Computed values

We ran r2SCAN+rVV10 on InGa2AlAs4 [I-42m, no. 121] and found that its ΔH_f is -0.45 eV atom⁻¹.